Simulation summary

We ran DFT (r2SCAN) on Na₄ZnTeO₆ [C2, monoclinic] and found that its heat of formation is -1.70 eV/atom.

When cesium rubidium lithium arsenide (CsRbLi₄As₂) [Pmm2, orthorhombic] is calculated with hybrid DFT (HSE06), the calculated bandgap is 1.30 eV.